crystal; symmetry; method; result
ZnMgGe; P4/nmm; r²SCAN; "Zn-3d N(E_F) per eV per Zn atom 0.013; Ge-4s N(E_F) per eV per Ge atom 0.021; Ge-4p N(E_F) per eV per Ge atom 0.36"
Hf4C2PS; P-6m2; r²SCAN; "Hf-5d N(E_F) per eV per Hf atom 0.54; C-2p N(E_F) per eV per C atom 0.072; P-3p N(E_F) per eV per P atom 0.12; S-3p N(E_F) per eV per S atom 0.058"